Simulation summary

CePd2Ge2 (I4/mmm, No. 139) was studied in r2SCAN meta-GGA, where its average frequency weighted by the Ce partial VDOS equals 97 cm-1, its average frequency weighted by the Pd partial VDOS equals 106 cm-1 and its average frequency weighted by the Ge partial VDOS equals 165 cm-1.
Within r2SCAN+rVV10, Ba4PdAs (P2/m, No. 10) is found to have an electronic density of states at the Fermi level N(EF) of 0.34 per eV per atom and a bare electronic specific heat coefficient γ of 4.86 mJ/(mol K²).
Within r2SCAN+rVV10, Ba6Pd2Ga (Fmmm, No. 69) is found to have a principal component of the electric field gradient at the gallium site of -1.11 ×10²¹ V/m² and a ηQ(Ga) of 0.98.
Holes in Sn5TeS4 (C2/m) was studied in r2SCAN with spin–orbit coupling (remark: The undoped crystal's own electrons and holes change the coefficient by 10 μV/K or more up to 10¹⁹ per cm³ at 300 K, up to 10¹⁹ at 600 K and up to 10²⁰ at 900 K, and the second set's often at heavier doping and lower temperature too. Those values hang on the gap, and on giving electrons and holes the same relaxation time. r2SCAN can close a real gap. HSE06 gives these bands no gap), where its (S²σ/τ)_max at T = 600 K equals 36 ×10¹⁰ W/(m K² s) and its (S²σ/τ)_max at T = 900 K equals 69 ×10¹⁰ W/(m K² s).
Li4Y3PaSe8 (R-3m, No. 166) was studied in r2SCAN meta-GGA, where its Bader partial charge averaged over Li sites equals 0.91 e, its Bader partial charge averaged over Y sites equals 1.92 e, its Bader partial charge averaged over Pa sites equals 1.98 e and its Bader partial charge averaged over Se sites equals -1.42 e.
Within r2SCAN meta-GGA, La2FeAl (Cm, No. 8) is found to have a paramagnetic Curie–Weiss temperature of 276 K.
Within r2SCAN meta-GGA, AuScO2 (R-3m) is found to have a principal component of the electric field gradient at the gold site of -28.0 ×10²¹ V/m², a ηQ(Au) of 0.00, a magnitude of the Au quadrupole coupling constant of 370 MHz and a highest nuclear quadrupole resonance frequency of gold of 185 MHz.
W_i in triclinic La2W2O9 was studied in r2SCAN with HSE06 band edges, where its charge-state transition level (+5/+6) referenced to the VBM equals 2.16 eV, its charge-state transition level (+5/+6) under the CBM equals 2.33 eV, its charge-state transition level (+2/+3) referenced to the VBM equals 3.13 eV, its charge-state transition level (+2/+3) under the CBM equals 1.36 eV, its charge-state transition level (+1/+2) referenced to the VBM equals 3.65 eV and its charge-state transition level (+1/+2) under the CBM equals 0.84 eV.
Y2Co(SO4)2(TeO3)2 (P-1, No. 2) (at 300 kelvin) was studied in r2SCAN+U, where its frequency at which the normalised accumulated lattice thermal conductivity for 100 nm crystallites reaches 90% equals 222 cm-1.
Within r2SCAN with HSE06 band edges, Si_Mg in monoclinic dibarium magnesium disilicate (growth conditions giving the lowest defect formation energy) (remark: further charges may be stable) is found to have a defect formation energy with EF halfway between the VBM and CBM of -0.99 eV.
Within r2SCAN meta-GGA, CrRh5Cu2 (I4/mmm, No. 139) is found to have a mean spins by Hirshfeld partitioning (Cr) of 2.52 μB.
Within r2SCAN meta-GGA, the 193Ir Mössbauer resonance in La2IrSn (P2_1/m, No. 11) is found to have a Mössbauer quadrupole splitting of iridium of -6.00 mm/s, a principal component of the electric field gradient at the iridium site of -35.8 ×10²¹ V/m² and a ηQ(Ir) of 0.73.
Within r2SCAN with spin–orbit coupling, GdOBr (P4/nmm) is found to have a magnetocrystalline anisotropy K of -0.18 MJ/m³ and a magneto-crystalline anisotropy energy E_MCA of -0.069 meV per magnetic atom.
Cl_O in Bi3Ga5O12 (Ia-3d, No. 230) (growth conditions giving the lowest defect formation energy) was studied in r2SCAN with HSE06 band edges, where its E_form at the VBM (q = +1) equals 0.59 eV.
Within r2SCAN meta-GGA, CuGa2AsS2 (I-4m2, No. 119) is found to have an electron polaron effective mass of 0.12 m_e and a polaronic hole mass of 0.65 m_e.
Interstitial V in zircon-type ScVO4 (I41/amd) was studied in r2SCAN with HSE06 band edges (remark: further charges may be stable), where its charge-state transition level (+2/+3) referenced to the VBM equals 2.42 eV.
Within HSE06 with spin–orbit coupling, p-type conduction in trigonal barium silicide is found to have a thermopower S with 1e+18 carriers/cm³ at 600 K of -4 μV K⁻¹, a thermopower S with 1e+19 carriers/cm³ at 600 K of -4 μV K⁻¹, a thermopower S with 1e+20 carriers/cm³ at 600 K of -3 μV K⁻¹ and a thermopower S with 1e+21 carriers/cm³ at 600 K of 0 μV K⁻¹.
Within r2SCAN shifted to the HSE06 gap, Rb2Cu2PuS4 (C2/m) is found to have a linear absorption coefficient (direct transitions, 589 nm) of 16 per μm.
GdFeO3-type bismuth manganese trioxide was studied in r2SCAN+U, where its mh* along a equals 1.5 m_e, its effective hole mass along the crystallographic c axis equals 2.8 m_e and its b-axis hole effective mass equals 2.9 m_e.
Within HSE06 hybrid DFT, Na3TbBi2Se6 (C2/m) (remark: 4f levels left out) is found to have a calculated Eg (with SOC) of 1.78 eV and a calculated minimum direct band gap with spin-orbit coupling of 2.05 eV.
Nb on Mg's site in LaMg2NbN4 (Pmn21) was studied in r2SCAN with HSE06 band edges, where its charge-state transition level (+2/+3) referenced to the VBM equals 2.37 eV, its charge-state transition level (+2/+3) under the CBM equals 1.14 eV, its charge-state transition level (+1/+2) referenced to the VBM equals 2.53 eV, its charge-state transition level (+1/+2) under the CBM equals 0.98 eV, its charge-state transition level (0/+1) referenced to the VBM equals 2.97 eV and its charge-state transition level (0/+1) under the CBM equals 0.54 eV.
Mg2Pt2Al (C2/c, No. 15) was studied in r2SCAN meta-GGA, where its principal component of the electric field gradient at the platinum site equals -37.3 ×10²¹ V/m² and its ηQ(Pt) equals 0.38.
Within r2SCAN with spin–orbit coupling, Rb2VAs2 (Ibam) is found to have a m_orb(As) for M ∥ c of 0.009 Bohr magnetons, a V orbital magnetic moment (spin quantization axis along [140]) of -0.015 Bohr magnetons and an As orbital magnetic moment (spin quantization axis along [140]) of 0.007 Bohr magnetons.
V6Ru5Pt (Immm, No. 71) was studied in r2SCAN meta-GGA, where its shortest V–Ru distance equals 2.57 Å and its shortest V–Pt distance equals 2.65 Å.